Calculated properties

GaAlTeS [P3m1]
functional: r2SCAN+rVV10
remark: doubtful
hole mass (harmonic mean over directions): 0.260 m_e

Pb₃Zn₂Se₅ [R3m], (0001)-plane biaxial strain: +2%
functional: r2SCAN+rVV10
strain normal to the (0001) plane: -1.982 %